First-principles data

Formula	Space group	Case	Method	Remark	Nitrogen-14 hyperfine interaction tensor eigenvalue closest to zero [MHz]	Intermediate-magnitude principal value of the ¹⁴N hyperfine tensor [MHz]	Largest-magnitude principal component of the nitrogen-14 hyperfine interaction [MHz]	Core spin-polarisation contribution to the ¹⁴N Fermi contact term [MHz]
h-BN	-	N-site vacancy paired with a C atom occupying a B lattice site, at the measured lattice, charge +1, spin 1/2, about C2v symmetry, nucleus: N with 1 C at 1.32 Å and 2 B at 1.48 to 1.50 Å, 1.32 Å from the atom with the most spin, mean of 2 alike	HSE06	-	6.73	10.1	17.8	-0.62
wurtzite AlN	P63mc	Ge on Al's site next to Y on Al's site, charge 0, spin 1/2, about C1 symmetry, nucleus: N with 2 Al at 1.83 to 1.84 Å, 1 Ge at 1.91 Å and 1 Y at 2.19 Å, 1.91 Å from the atom with the most spin	HSE06	this charge is never the stable one	38.4	38.9	56.6	-5.26
wurtzite GaN	-	Be atom occupying a Ga lattice site paired with an Al atom occupying a Ga lattice site, charge 0, spin 1/2, about Cs symmetry, nucleus: N with 1 Al at 1.89 Å and 2 Ga at 1.94 Å, with the most spin	HSE06	-	-8.14	-8.65	101	-36.9